Calculated properties

## BaPbTi2O6 (I4mm)
PBE+U results
remark: doubtful
hole conductivity effective mass (directional harmonic mean): 1.380 m0

## ordered ZnS0.5Te0.5 (P3m1, trigonal)
HSE03 results
calculated energy band gap: 1.09 eV
observed: ZnS0.5Te0.5 (alloy): band gap 2.36 eV